crystal  space group  functional  lowest Γ-point phonon frequency excluding acoustic modes (imaginary reported as negative) [cm⁻¹]
BeCl2  P3121  DFT (PBE)  50.41